First-principles data

| Crystal | Space group | System | Functional | Calculated band gap [eV] |
|---|---|---|---|---|
| Hf2V2CN2 | Imm2 | using the Hf2Nb2CN2 cell parameters | r2SCAN+SOC | 0.00 |
| Ti3IrRh2 | P4/mmm | - | PBEsol | 0.00 |